Computed values

Crystal & System & Method & Remark & Result \\
\hline
F/Si(111), coverage 1.3 F nm⁻², adsorbed on the clean 2×2 adatom/rest-atom reconstruction & 1.53 nm² cell & r2SCAN+rVV10 & from a provisional projection & mean ICOHP of the intact Si–Si back bonds before modification, for surface Si bonded to 1 F of the added atoms -4.62 eV; average back-bond ICOHP to Si after surface modification (unbroken bonds, surface Si with 1 added F) -4.65 eV \\
reconstructed, initially bare β-Si$_3$N$_4$(0001) surface with 4.7 HF/nm² adsorbed & 1.50 nm² cell & r2SCAN+rVV10 & a rebuilt layer, which a real surface needn't reach; from a provisional projection & initial-state average ICOHP of the back bonds to Si left unbroken, for surface N that gains 1 added H neighbours -8.09 eV; bond-averaged ICOHP for intact back bonds from surface N with 1 added H to neighboring Si, after modification -8.63 eV \\